Calculated properties

Compound, Space group, Case, Theory, Remark, Result
gaseous Fe(acnac)2, -, acnac: 4-methylamino-3-penten-2-onato, r²SCAN-D4//PBE0-D3(BJ), -, triplet energy relative to the quintet 37.0 kJ mol⁻¹
Si(100)-(2×1) surface with every surface dimer terminated by one H per atom, -, "etch step (*O)(*Si)(*SiH)SiH + H(g) → (*O)(*Si)SiH2 + *SiH• (H• breaking the Si-Si dimer bond; O inserted in one of its back bonds), 1.18 nm² cell", ωB97M-V//r²SCAN+rVV10 with a CCSD(T) cluster correction, not checked against measurements, reaction energy relative to the separated reactants -1.37 eV
a-InGaZnO₄ cooled at a rate of 3 × 10¹² K/s, -, "O atom (bonded to 3 In and 1 Ga; 2.78 Å from the defect) at an O vacancy holding two H (charge +2; as one H on metal and a hydroxyl; the missing O was bonded to 3 Ga; nearest metals Ga at 1.6 Å, Ga at 2.1 Å, Ga at 2.7 Å, Ga at 2.9 Å and In at 3.4 Å)", DFT (r2SCAN), "not checked against measurements; a learned potential made the glass; includes a lasting rearrangement of the glass; without the cell's charged background, about 0.2 eV higher per unit of positive charge; with the core hole its sign may differ", "ΔE_B(O 1s, initial state) with respect to the pristine-film O average 0.80 eV; O 1s binding energy shift without final-state effects, relative to the same atom in the absence of the defect -0.07 eV"
tetragonal Al₃Ru₂, I4/mmm, "Alᵢ defect, Al-Al dumbbell on Al's site, oriented about ⟨010⟩", r²SCAN + dilute-defect thermodynamics with r²SCAN vibrations, not checked against measurements; uses lower magnetic states in which it wasn't relaxed, "log10 c_eq (per lattice site) at 400 °C, stoichiometric composition -37.2; base-10 logarithm of the equilibrium number of defects per lattice site at 400 °C in off-stoichiometric material with 0.2 at.% excess aluminum -32.6; base-10 logarithm of the equilibrium number of defects per lattice site at 400 °C in off-stoichiometric material with 0.2 at.% excess ruthenium -41.9"
elementary step *Si₃H₈ + *F → *SiH₃SiH₂SiH₂ + *HF on the Si-terminated (011) surface of PtSi (b < a < c setting), -, -, r²SCAN+rVV10//rev-vdW-DF2, not checked against measurements, "reaction energy E_rxn, non-interacting separate adsorbates 0.91 eV"
reactant complex of the gas-phase abstraction Cu(iPr-amd) + CH3 → Cu(CH3CH(CH3)NC(CH3)NC(CH3)CH3) + CH4, -, "doublet; iPr-amd: N,N'-diisopropylacetamidinate", r²SCAN-D4//ωB97X-D3(BJ), not checked against measurements, ΔH(298 K) relative to separated reactants -153.9 kJ mol⁻¹
"V_O defect in amorphous In-Ga-Zn oxide, In/Ga/Zn = 1/1/2", -, 162-atom sample no. 4, HISS + transition-state theory with r²SCAN prefactors, a learned potential made the glass; not checked against measurements; corrected for the glass's own relaxation, "log₁₀(D / cm² s⁻¹) at 100 °C for E_F = E_CBM, including trapping at q = 0 -27.2; log₁₀(D / cm² s⁻¹) at 200 °C for E_F = E_CBM, including trapping at q = 0 -21.7; log₁₀(D / cm² s⁻¹) at 300 °C for E_F = E_CBM, including trapping at q = 0 -18.1; log₁₀(D / cm² s⁻¹) at 400 °C for E_F = E_CBM, including trapping at q = 0 -15.6"
gas-phase dissociation BMe3(NMe3) → BMe2(NMe3) + CH3, -, -, B2GP-PLYP-D3(BJ)//ωB97X-D3(BJ), not checked against measurements, bond dissociation energy D_0 3.95 eV
bimolecular gas-phase abstraction step H + SiCl(CH₃)₃ → SiCl(CH₂)(CH₃)₂ + H₂, -, -, transition-state theory with Eckart tunneling on CCSD(T)//ωB97X-D3(BJ), this method's rates of abstraction were about tenfold off measurements, log10 of the high-pressure-limit rate constant (cm³ molecule⁻¹ s⁻¹) at 100 °C -15.8; log10 of the high-pressure-limit rate constant (cm³ molecule⁻¹ s⁻¹) at 200 °C -14.7; log10 of the high-pressure-limit rate constant (cm³ molecule⁻¹ s⁻¹) at 300 °C -14.0; log10 of the high-pressure-limit rate constant (cm³ molecule⁻¹ s⁻¹) at 400 °C -13.4
the aqueous oxidation of the Ga-As bond of GaCl2(H2O)-AsH2 (a cluster model of GaAs) by Br2, -, "3 further explicit waters, etchant at 1 mol/L, multistep oxidation", ωB97M-V/SMD//B3LYP-D4, this method missed its lab check; includes the metal's uptake of water; the metal may hold too few waters, electronic energy of the seventh transition state relative to the separated reactants (Ga-As breaks) -207.7 kJ/mol; product complex (PC) electronic energy relative to infinitely separated reactants -270.4 kJ mol⁻¹
gaseous SbI2⁺, -, "singlet, cation of: antimony diiodide", ωB97X-D3(BJ), -, "harmonic vibrational wavenumber (mode 1 of 3, in increasing order) 76 1/cm; harmonic vibrational wavenumber (mode 2 of 3, in increasing order) 257 1/cm; harmonic vibrational wavenumber (mode 3 of 3, in increasing order) 264 1/cm"
one Au adatom on unsupported monolayer 1H-MoS₂ with both S sites of one vertical column occupied by O, -, -, RPBE on r²SCAN+rVV10 geometries, the same calculation in r2SCAN+rVV10 missed its lab check; a site away from the opening is lower, "−ΔE_ads at the most stable site, relative to the free atom 0.18 eV; most favourable site energy, adatom on the perfect sheet taken as zero 0.15 eV"